Computed values

Calculations on the reaction Si-N + H2S → Si-SH + H-N of one molecule with one Si-N bond in glassy Si$_{3}$N$_{4}$ (a single typical 1.74 Å bond between the attacked Si (bound to 4 N) and the leaving N (bound to 3 Si, angles to the bond 109° and 130°)) with PBE0-D3(BJ) on r2SCAN+rVV10 geometries (remark: the same calculation in r2SCAN+rVV10 missed its lab check on reaction energies; a learned potential made the glass; other bonds change too; the attacked bond doesn't fully break) yield an E(product) − E(empty glass) − E(free molecule) of 2.13 eV.
Calculations on IrCl(CO)$_{3}$_ads + AlH$_{3}$_ads → Ir(CO)$_{3}$_ads + AlH$_{3}$Cl_ads over Ir(111) with rev-vdW-DF2 (remark: this method puts whole depositions too far uphill; a bond is so stretched that an adsorbate may be little more than its pieces) yield a Δ$_{r}$E for separately adsorbed species of -1.19 eV.
Calculations on the reaction Si-H* + MoCl5 → Si-Cl* + MoHCl4 on dimerized Si(100)-(2×1) surface saturated with one H atom per dimer atom (1.18 nm² supercell) with r2SCAN+rVV10 (remark: not checked against measurements) yield a reaction energy from the separated reactants to the adsorbed products of -0.61 eV, a net reaction energy with reactants and products at infinite separation of -0.17 eV and a byproduct desorption energy, E$_{des}$ of 0.44 eV.
Calculations on *CH$_{3}$N → *CH$_{3}$ + *N over Ru(0001) with rev-vdW-DF2 (remark: not checked against measurements) yield a Δ$_{r}$E for separately adsorbed species of -0.24 eV.